First-principles data

## bare Ru(0001) surface, N atom (bonded to 2 C and Zr) of intact adsorbed ZrCp(NMe2)3, surface coverage 0.99 nm⁻²
r²SCAN ΔSCF on r²SCAN+rVV10 geometries results
remark: not checked against measurements; partly dissociated, with a bond stretched by over 18%
initial-state part of the N 1s shift (relative to N bonded to 2 C and Zr in gaseous ZrCp(NMe2)3, a mean over 3 such atoms, after adding the adsorbate-free surface's work function): 1.85 eV